DFT results

- anatase-type ZrO2: PBE shear modulus 39 GPa, E-modulus 110 GPa [experimental value: ZrO2 (baddeleyite, P21/c): shear modulus = 97 GPa; ZrO2 (phase not stated): Young's modulus = 190 GPa (298 K)]
- Y4Cu5Ge3 (P-6m2, no. 187): r2SCAN shear modulus 46 GPa, E-modulus 119 GPa
- PtBe (P213, no. 198): r2SCAN shear modulus 75.1 GPa, E-modulus 201 GPa
- Sr2CaIr3 (P63/mmc): r2SCAN shear modulus 13 GPa, E-modulus 36 GPa
- CaAu4Zn2 (I4/mmm, no. 139): r2SCAN shear modulus 21 GPa, E-modulus 60 GPa
- CrN (R-3m, no. 166): PBE shear modulus 216 GPa, E-modulus 537 GPa [experimental value: CrN (Fm-3m): Young's modulus = 400 GPa (298 K)]
- Rb4Cu4Br8Cl3 (Cmmm): r2SCAN+rVV10 shear modulus 15 GPa, E-modulus 40 GPa
- NaRh6Si3B (P-6m2, no. 187): r2SCAN shear modulus 80 GPa, E-modulus 214 GPa
- Zr2AsPSe2 (P-4m2, no. 115): r2SCAN shear modulus 46 GPa, E-modulus 120 GPa
- PdVS2 (P63/mmc, no. 194): r2SCAN shear modulus 56 GPa, E-modulus 146 GPa
- NiAs-type IrSb: r2SCAN shear modulus 67 GPa, E-modulus 179 GPa
- LiEuP (P63/mmc, no. 194): r2SCAN shear modulus 43 GPa, E-modulus 101 GPa
- Co2CrO6 (P-31m, no. 162): r2SCAN+rVV10 shear modulus 29 GPa, E-modulus 78 GPa
- LiBO2 (P21, no. 4): r2SCAN shear modulus 32 GPa, E-modulus 82 GPa
- BaThAs2 (R-3m, no. 166): r2SCAN+rVV10 shear modulus 38 GPa, E-modulus 96 GPa
- cubic Laves phase CeOs2: r2SCAN shear modulus 24.1 GPa, E-modulus 70 GPa